First-principles data

We ran DFT (r2SCAN) on SrTa2O6 (space group C2/m) and found that its energy relative to the P4/mmm structure is 30.97 meV/atom.

When TaPt (space group P4/nmm) is calculated with DFT (LDA) (remark: doubtful: it includes the strain energy of another functional's geometry), the energy relative to the P4/mmm structure is 61.68 meV/atom.

When IrTa (space group Cmcm) is calculated with WC (remark: doubtful: it includes the strain energy of another functional's geometry), the energy relative to the P4/mmm structure is 30.03 meV/atom.

We ran SCAN on MgZnO2 (space group R-3m) (remark: doubtful: it includes the strain energy of another functional's geometry) and found that its energy relative to the P4/mmm structure is 6.18 meV/atom.

We ran rSCAN on Nb<sub>3</sub>Ru (space group Pm-3n) (remark: doubtful: it includes the strain energy of another functional's geometry) and found that its energy relative to the P4/mmm structure is 0.30 meV/atom.